1. NbW3Mo (space group Fmm2): MS-PBEl density of states within about 0.2 eV of the Fermi level 0.435 states/eV per atom